With transition-state theory with Eckart tunneling on r²SCAN-D4//ωB97X-D3(BJ), we obtain for the reaction of SiH(CH3)3 with CH3OH to form Si(CH3)3(OCH3) and H2 in the gas phase (remark: the same calculation in ωB97M-V missed its lab check on rates) a log₁₀ of the rate coefficient in cm³ molecule⁻¹ s⁻¹ at 100 °C in the high-pressure limit of -32.1, a log₁₀ of the rate coefficient in cm³ molecule⁻¹ s⁻¹ at 200 °C in the high-pressure limit of -28.3, a log₁₀ of the rate coefficient in cm³ molecule⁻¹ s⁻¹ at 300 °C in the high-pressure limit of -25.8 and a log₁₀ of the rate coefficient in cm³ molecule⁻¹ s⁻¹ at 400 °C in the high-pressure limit of -24.0. Calculations on the gas-phase oxidative addition Ru(tmm)(CO)2 + HI → RuH(tmm)I(CO)2 (tmm: trimethylenemethane) with transition-state theory with Eckart tunneling on ωB97M-V//ωB97X-D3(BJ) (remark: this method missed its lab check on rates; in ωB97M-V at 300 °C it's limited by the product's own Gibbs energy, so only an upper bound; a species has a lower, rearranged form; needs a change of spin, so may be far slower; overstated, as the saddle lies below the reactants; may be far slower at low pressure; a species is a high-lying triplet, not what would really form) yield a log₁₀ k∞ at 100 °C (singlet PES, k∞ in cm³ molec⁻¹ s⁻¹) of -17.2, a log₁₀ k∞ at 200 °C (singlet PES, k∞ in cm³ molec⁻¹ s⁻¹) of -16.0, a log₁₀ k∞ at 300 °C (singlet PES, k∞ in cm³ molec⁻¹ s⁻¹) of -15.2 and a log₁₀ k∞ at 400 °C (singlet PES, k∞ in cm³ molec⁻¹ s⁻¹) of -14.7. Calculations on the gas-phase ligand exchange Ru(C2H5)Cp(CO)2 + Al(CH3)3 → Ru(CH3)Cp(CO)2 + Al(C2H5)(CH3)2 with transition-state theory with Eckart tunneling on ωB97M-V//ωB97X-D3(BJ) (remark: not checked against measurements; a lower saddle may exist) yield a log₁₀ of the rate coefficient in cm³ molecule⁻¹ s⁻¹ at 100 °C in the high-pressure limit of -35.7, a log₁₀ of the rate coefficient in cm³ molecule⁻¹ s⁻¹ at 200 °C in the high-pressure limit of -31.5, a log₁₀ of the rate coefficient in cm³ molecule⁻¹ s⁻¹ at 300 °C in the high-pressure limit of -28.8 and a log₁₀ of the rate coefficient in cm³ molecule⁻¹ s⁻¹ at 400 °C in the high-pressure limit of -26.8. Calculations on the gas-phase oxygen transfer Ir(C2H4)Cp + N2O → IrO(C2H4)Cp + N2 with transition-state theory with Eckart tunneling on ωB97M-V//ωB97X-D3(BJ) (remark: this method missed its lab check on rates; spin-contaminated) yield a log₁₀ of the rate coefficient in cm³ molecule⁻¹ s⁻¹ at 100 °C in the high-pressure limit of -19.1, a log₁₀ of the rate coefficient in cm³ molecule⁻¹ s⁻¹ at 200 °C in the high-pressure limit of -18.1, a log₁₀ of the rate coefficient in cm³ molecule⁻¹ s⁻¹ at 300 °C in the high-pressure limit of -17.3 and a log₁₀ of the rate coefficient in cm³ molecule⁻¹ s⁻¹ at 400 °C in the high-pressure limit of -16.8.